DFT results

amorphous bismuth germanium tellurium oxide (Bi/(Bi+Ge+Te) = 0.44, Ge/(Bi+Ge+Te) = 0.05) was studied in r²SCAN+rVV10 (remark: a learned potential made the glass), where its electronic dielectric constant equals 4.77 and its static dielectric constant equals 25.3.

a-Se-Te-Ge-Sb (29 at.% Te, 27 at.% Ge and 10 at.% Sb, balance Se) was studied in r²SCAN+rVV10 (remark: a learned potential made the glass), where its electronic dielectric constant equals 11.6 and its static dielectric constant equals 20.8.